First-principles data

Calculations on a periodically repeated stack of (001)-oriented TiO₂ and HfO₂ layers on a common anatase lattice (1 and 1 cation planes in turn, stress-free, space group C2, the ideal anatase cell's axes a ≤ b, single domain at 0 K and fixed strain) with r²SCAN+rVV10 with PBEsol's Born charges and ε∞ (remark: this method missed its lab check; the cell is polar, so this may be a frozen ferroelectric's response) yield an isotropic average of the static dielectric tensor of 42.0, a zero-frequency relative permittivity along the layer normal of 22.8, an a-axis static dielectric constant of 51.5, a static permittivity εb of 51.5 and a static εr along c of 23.1.